Simulation summary

9R-BaRuO3 (R-3m), Bi substituting for Ba (site 2 of 2), 1 in 6 by PET-OMat-S (machine-learned potential) → substitutional energy 4.38 eV
(010)-oriented HgMg$_2$Se$_3$ surface (Cc), 12.7 Å thick film by DFT (LDA) → EA 4.62 eV
(110)-oriented Mn$_2$PdPt surface (Pmmm), 6.6 Å thick film by DFT (PBEsol) (remark: not the ground state) → average DOS within approximately ±0.2 eV of the Fermi level 0.523 states/eV per atom, near-E$_F$ spin polarization -28.89 %
Ag$_2$ScY$_3$ (P4/mmm) by rMS-RPBEl (remark: doubtful: it includes the strain energy of another functional's geometry) → formation energy per atom -0.23 eV per atom
AlAs$_4$BGa$_2$ (P$\bar{4}$2m), neutral As vacancy, cell size N$_{atoms}$ = 64 by DFT (r2SCAN) → average outward displacement of the defect's nearest neighbors 0.602 Å, largest displacement magnitude among host-lattice atoms 0.669 Å
Cu3N (Pm-3m), Mo substituting for Cu, 1 in 24 by PBEsol+SOC (remark: doubtful: the moment doesn't fit the electron count, so bands are partly filled on this k-mesh) → total spin moment per cell 1.196 μ_B, largest local magnetic moment (spin contribution) 0.887 μ_B, max. abs. orbital moment on a single atom 0.150 μ_B
(100)-oriented KSTl surface (P2$_1$/m), 22.2 Å thick film by DFT (LDA) → EA 2.23 eV
CoSi$_4$ (I4/mmm), In on the Si site, site fraction 1/20 by r2SCAN+SOC → average DOS within approximately ±0.4 eV of the Fermi level 0.259 states/eV per atom